Computed values

tetragonal CuHfSc₂ in P4/mmm, uniaxially strained by -0.5% along [001] by BEEF-vdW -> D(E) averaged from about 0.2 eV below to about 0.2 eV above EF 1.111 states/eV per atom, average vF 2.559 10⁵ m/s, E(ε) − E(0) 0.128 meV per atom, uniaxial stress (tension positive) -0.386 GPa
monoclinic ordered Hf₀.₅Zr₀.₅TiN in Pm by TM -> volume per atom 14.0 Å^3/atom
tetragonal Al₃Mn₄Si in P4/mmm by GGA-PBEsol -> elastic modulus C13 161.3 GPa, elastic modulus C33 194.3 GPa, elastic modulus C44 132.3 GPa, highest spin moment of any atom 1.936 μ_B, Poisson's ratio from the Hill-averaged bulk and shear moduli 0.317, longitudinal sound velocity vl (polycrystalline) 6.942 km s⁻¹
tetragonal lithium metaaluminate (LiAlO₂) in I4̄2d by r²SCAN (remark: without LO-TO splitting) -> highest-frequency Γ mode without LO–TO splitting 773 1/cm
3R-copper indium oxide, strained +1.2% in shear between [112̄0] and [11̄00] by TASK -> calculated Eg 1.22 eV
orthorhombic N₂Sc₂Ti in Immm by r2SCAN+rVV10 -> ΔEf -1.72 eV per atom
rhombohedral ordered PbS₀.₇₅Te₀.₂₅ in R3m by vdW-DF2 -> calculated Eg 1.15 eV
Ru7Al2 in P-3m1 by PET-OMat-S (machine-learned potential) (remark: without LO-TO splitting) -> highest-frequency Γ mode without LO–TO splitting 365 1/cm